Simulation summary

PBE0-D3(BJ)//ωB97X-D3(BJ) run on I atom elimination from NbI₃ upon gas-phase electron capture to leave the NbI₂⁻ anion (remark: not checked against measurements; includes a large, rough spin-orbit shift) finished: thermochemical threshold energy at 0 K = 0.95 eV
r2SCAN+rVV10 run on one Ru atom on free-standing single-layer h-BN from which one hexagonal ring of six atoms is removed, adsorption site, 66-atom periodic sheet finished: highest filled level relative to the vacuum (on the atom's side) = -4.98 eV, lowest empty level relative to the vacuum (on the atom's side) = -3.80 eV
B2GP-PLYP-D3(BJ)//ωB97X-D3(BJ) run on gas-phase dissociative electron attachment e⁻ + 4-FC6H4NH2 → C6H5FN (SMILES [NH]c1ccc(F)cc1) + H⁻, parent molecule: 4-fluoroaniline (remark: not checked against measurements; spin-contaminated) finished: thermochemical threshold energy at 0 K = 3.43 eV
r2SCAN+rVV10 run on bare Mo(110), triethylaluminium adsorbed on a full inhibitor layer of aniline (bound by aniline → C6H6N* + ½ H2; 2.6 per nm²), less one molecule per cell,, 1.54 nm² cell finished: shortest distance from the molecule's C to the surface's Mo = 2.58 Å, shortest distance from the molecule's Al to the surface's Mo = 2.80 Å, height of the precursor's Al above the undisturbed layer's top heavy atom = -0.1 Å, net Bader charge of the adsorbed molecule = -0.34 e
r2SCAN+rVV10 run on acetic acid adsorbed on Si(110), with one H on each top Si atom, molecular adsorption, coverage 0.80 nm⁻² (remark: not checked against measurements; at best metastable, as a reacted form is lower in r2SCAN+rVV10) finished: adsorption energy (negative if bound) = -0.27 eV
PBE0-D3(BJ)//ωB97X-D3(BJ) run on gas-phase dissociative ionization e⁻ + Zr(OiPr)4 → Zr(OiPr)3⁺ + OiPr + 2 e⁻ (remark: not checked against measurements) finished: thermochemical threshold energy at 0 K = 10.36 eV
ωB97M-V/C-PCM//B3LYP-D4 run on reaction of HF₂⁻(aq) with the low-k SiOCH model cluster Si(CH₃)₃-OH that cleaves the Si–O bond, adduct-free direct pathway, 1 M etchant, 3 added explicit waters (remark: this method missed its lab check) finished: Gibbs energy of the reactant complex relative to the separated reactants (25 °C) = 22.7 kJ/mol, Gibbs energy of the transition state relative to the separated reactants (Si-F forms, Si-O breaks and H transfer, 25 °C) = 94.8 kJ/mol, Gibbs energy of the product complex relative to the separated reactants (25 °C) = 28.9 kJ/mol
DFT-r2SCAN run on germanium-I, H-vacancy pair (Hᵢ–V(Ge)), net magnetization 1 μB (q = -2), 0 μB (q = -3) (remark: less sure for a partly filled level; other motions may carry the capture; one charge would lose its carrier to a band; depends on the cell's size; such barriers missed their lab check, and real ones can be far lower) finished: Marcus capture barrier (hole capture at charge -3) = 1.30 eV
rev-vdW-DF2 run on F at a subsurface interstitial site of Al-terminated θ-CuAl₂(001), most favorable subsurface site in the 2.15–5 Å depth range for the most weakly adsorbed atom at a coverage of 5.5 F atoms per nm² (4 per supercell), the rest left on the surface finished: vibrational frequency of F in the fixed host (lowest of three modes) = 126 cm⁻¹, vibrational frequency of F in the fixed host (middle of three modes) = 166 cm⁻¹, vibrational frequency of F in the fixed host (highest of three modes) = 496 cm⁻¹
RPBE-D3(0) on r2SCAN+rVV10 geometries run on isolated Ar atom on a freestanding graphene monolayer with a single C vacancy defect (remark: r2SCAN+rVV10 missed its lab check on the few such cases measured) finished: adsorption energy (in its physisorption well, negative if bound) = -0.081 eV
rev-vdW-DF2 run on cyclo[C(CCHO)CCHCHCH]_ads → cyclo[C(CCO)CCHCHCH]_ads + H_ads at the rhodium (211) surface (remark: not checked against measurements) finished: reaction energy (each species adsorbed separately) = -0.05 eV
DFT-PBEsol run on rhodium silicide in Pnma, No. 62, randomly distributed O interstitials, 6.0 defects per 100 lattice sites (remark: many defects may have changed form on relaxing) finished: density = 7.79 g/cm³, volume change from the perfect crystal with as many sites (uncertain by 0.5 points or more) = 4.8 %